Calculated properties

wurtzite zinc(II) oxide, N_O defect, charge +2, spin 1/2, about Cs symmetry, nucleus: Zn with 4 O at 1.97 to 1.99 Å, 5.01 Å from the atom with the most spin, mean of 2 alike; DD-PBE0 on HSE06 geometries (remark: this charge is never the stable one); quadrupole coupling eQVzz/h of ⁶⁷Zn: 3.14 MHz; net spin on the atom (in its Voronoi cell): 0.001 electrons